Calculated properties

crystal, space group, method, remark, result, lab value
SmVSb3, Pbcm, GGA-PBEsol, 4f moments left out, largest atomic magnetic moment 0.79 μ_B; μ_0M_s 0.00 T; abs(P(EF)) 0.00 %; energetic preference for ferromagnetism over the lowest-lying alternative ordering -7 meV per magnetic atom, -
Fe2Ni3, P4/mmm, r²SCAN, -, largest atomic magnetic moment 3.16 μ_B; μ_0M_s 1.67 T; abs(P(EF)) 47 %; energetic preference for ferromagnetism over the lowest-lying alternative ordering 24 meV per magnetic atom, "Fe0.4Ni0.6 (alloy, Fm-3m): saturation moment per atom = 1.45 μB"
MnCoAl2, I4/mmm, r²SCAN, -, largest atomic magnetic moment 3.12 μ_B; μ_0M_s 0.00 T; abs(P(EF)) 0.00 %; energetic preference for ferromagnetism over the lowest-lying alternative ordering -50 meV per magnetic atom, -
Ca3Zn, Cmcm, r²SCAN, the magnetic order is undecided, largest atomic magnetic moment 0.10 μ_B; μ_0M_s 0.02 T; abs(P(EF)) 2 %, -